DFT results

According to optPBE-vdW, La5Nb2O12 in C2/m (uniaxial [100] strain of +0.75%) has a density of states within about 0.4 eV of the Fermi level of 0.111 states/eV per atom.
At the DFT-PBEsol level, nickel digermanide (NiGe2) in Cmce ((010) in-plane biaxial strain of -2%) shows a density of states within about 0.4 eV of the Fermi level of 0.359 states/eV per atom and a mean in-plane stress, positive in tension of -4.871 GPa.
At the DFT-r2SCAN level, In8As3Sb5 in C222 (uniaxial [100] strain of -2.4%) shows a density of states within about 0.4 eV of the Fermi level of 0.406 states/eV per atom and a uniaxial stress, positive in tension of -1.426 GPa.
According to DFT-r2SCAN, Pd10Au2In3Bi in Pmmm has a density of states within about 0.4 eV of the Fermi level of 0.306 states/eV per atom.